Simulation summary

An ordered monolayer of the alkyne C14H26 (Si-H* + R-C≡CH → Si-CH=CHR*, R = dodecyl) on Si(110), with one H on each top Si atom (4.79 molecules per nm², 2 per cell) was studied in r2SCAN+rVV10 on rev-vdW-DF2 geometries (remark: not checked against measurements), where its reaction energy per molecule (from the uncoated surface and the gas, negative if favourable) equals -3.02 eV.
An ordered monolayer of the thiol C7H8S (R-SH → RS* + ½ H2, R = benzyl) on bare NiAl(110) (4.33 molecules per nm², 2 per cell) was studied in optB88-vdW on rev-vdW-DF2 geometries (remark: not checked against measurements), where its reaction energy per molecule (from the uncoated surface and the gas, negative if favourable) equals -1.69 eV.
An ordered monolayer of the sulfonic acid C18H38O3S (R-SO3H → RSO3* + ½ H2, R = octadecyl) on clean Ir(111) single-crystal surface (4.49 molecules per nm², 2 per cell) was studied in optB88-vdW on rev-vdW-DF2 geometries (remark: not checked against measurements; a thicker slab probably binds a little more strongly), where its reaction energy per molecule (from the uncoated surface and the gas, negative if favourable) equals -3.14 eV.
Within rev-vdW-DF2, an ordered monolayer of the thiol C12H23F3S (R-SH → RS* + H*, R = 12,12,12-trifluorododecyl, H* on a surface anion) on bare GaN(10-10) (4.06 molecules per nm², 2 per cell) (remark: not checked against measurements) is found to have a reaction energy per molecule (from the uncoated surface and the gas, negative if favourable) of -3.66 eV and a reaction energy per area (from the uncoated surface and the gas, negative if favourable) of -14.8 eV/nm².
An ordered monolayer of the alcohol C4H10O (R-OH → RO* + H*, R = butyl, H* on a surface anion) on uncoated rutile-phase GeO₂(110) (2.8 molecules per nm², 1 per cell) was studied in r2SCAN+rVV10 on rev-vdW-DF2 geometries (remark: not checked against measurements; sensitive to the slab's thickness), where its reaction energy per molecule (from the uncoated surface and the gas, negative if favourable) equals -2.02 eV.
Within optB88-vdW on rev-vdW-DF2 geometries, an ordered monolayer of the carboxylic acid C9H18O2 (R-COOH → RCOO* + ½ H2, R = octyl) on clean Ti(0001) single-crystal surface (3.85 molecules per nm², 2 per cell) (remark: not checked against measurements; r2SCAN+rVV10's magnetism here may be an artefact; a carboxylate has bent over, and binds through its carbon too; without spin, though the layer may be magnetic) is found to have a reaction energy per molecule (from the uncoated surface and the gas, negative if favourable) of -5.87 eV.
Within rev-vdW-DF2, an ordered monolayer of the carboxylic acid C9H18O2 (R-COOH → RCOO* + ½ H2, R = octyl) on clean Ni(111) single-crystal surface (3.85 molecules per nm², 1 per cell) (remark: not checked against measurements) is found to have a reaction energy per molecule (from the uncoated surface and the gas, negative if favourable) of -1.47 eV, a reaction energy per area (from the uncoated surface and the gas, negative if favourable) of -5.6 eV/nm² and a work function of the uncoated surface of 5.37 eV.
An ordered monolayer of the carboxylic acid C5H10O2 (R-COOH → RCOO* + ½ H2, R = butyl) on clean Rh(111) single-crystal surface (4.02 molecules per nm², 1 per cell) was studied in optB88-vdW on rev-vdW-DF2 geometries (remark: not checked against measurements), where its reaction energy per molecule (from the uncoated surface and the gas, negative if favourable) equals -1.35 eV.
Within rev-vdW-DF2, an ordered monolayer of the carboxylic acid C7H6O2 (R-COOH → RCOO* + H*, R = phenyl, H* on a surface anion) on clean wurtzite ZnO(101̄0) slab (3.98 molecules per nm², 2 per cell) (remark: not checked against measurements) is found to have a reaction energy per molecule (from the uncoated surface and the gas, negative if favourable) of -2.37 eV and a reaction energy per area (from the uncoated surface and the gas, negative if favourable) of -9.4 eV/nm².
An ordered monolayer of the thiol C6HF5S (R-SH → RS* + ½ H2, R = pentafluorophenyl) on clean Ta(110) single-crystal surface (3.72 molecules per nm², 2 per cell) was studied in BEEF-vdW on rev-vdW-DF2 geometries (remark: not checked against measurements; a packing with broken molecules is lower, so the layer may not last), where its reaction energy per molecule (from the uncoated surface and the gas, negative if favourable) equals -2.71 eV.
An ordered monolayer of the phosphonic acid C10H6F17O3P (R-PO(OH)2 → RPO3H* + ½ H2, R = 1H,1H,2H,2H-perfluorodecyl) on clean Re(0001) single-crystal surface (3.05 molecules per nm², 1 per cell) was studied in r2SCAN+rVV10 on rev-vdW-DF2 geometries (remark: not checked against measurements), where its reaction energy per molecule (from the uncoated surface and the gas, negative if favourable) equals -3.27 eV and its work function of the uncoated surface equals 5.17 eV.
An ordered monolayer of the carboxylic acid C8H8O2 (R-COOH → RCOO* + H*, R = benzyl, H* on a surface anion) on bare (111)-oriented Cu₂O surface (3.23 molecules per nm², 1 per cell) was studied in rev-vdW-DF2 (remark: not checked against measurements; a non-stoichiometric surface may be more stable; protons moved, so the layer isn't quite the equation's product; includes a rearrangement of the surface), where its reaction energy per molecule (from the uncoated surface and the gas, negative if favourable) equals -1.88 eV and its reaction energy per area (from the uncoated surface and the gas, negative if favourable) equals -6.1 eV/nm².
An ordered monolayer of the carboxylic acid C5H10O2 (R-COOH → RCOO* + ½ H2, R = butyl) on bare Nb(110) (4.34 molecules per nm², 1 per cell) was studied in r2SCAN+rVV10 on rev-vdW-DF2 geometries (remark: not checked against measurements; a carboxylate has bent over, and binds through its carbon too), where its reaction energy per molecule (from the uncoated surface and the gas, negative if favourable) equals -3.71 eV.
An ordered monolayer of the thiol C7H8S (R-SH → RS* + H*, R = benzyl, H* on a surface anion) on bare anatase TiO2(101) (3.45 molecules per nm², 2 per cell) was studied in rev-vdW-DF2 (remark: not checked against measurements; protons moved, so the layer isn't quite the equation's product), where its reaction energy per molecule (from the uncoated surface and the gas, negative if favourable) equals -1.15 eV and its reaction energy per area (from the uncoated surface and the gas, negative if favourable) equals -4.0 eV/nm².
Within BEEF-vdW on rev-vdW-DF2 geometries, an ordered monolayer of the carboxylic acid C13H23F3O2 (R-COOH → RCOO* + ½ H2, R = 12,12,12-trifluorododecyl) on bare (100)-oriented TiN surface (3.74 molecules per nm², 1 per cell) (remark: not checked against measurements) is found to have a reaction energy per molecule (from the uncoated surface and the gas, negative if favourable) of -2.83 eV and a work function of the uncoated surface of 3.15 eV.
Within BEEF-vdW on rev-vdW-DF2 geometries, an ordered monolayer of the carboxylic acid C5H10O2 (R-COOH → RCOO* + ½ H2, R = butyl) on clean Al(111) single-crystal surface (3.63 molecules per nm², 1 per cell) (remark: not checked against measurements; a thicker slab binds a little more weakly) is found to have a reaction energy per molecule (from the uncoated surface and the gas, negative if favourable) of -1.82 eV.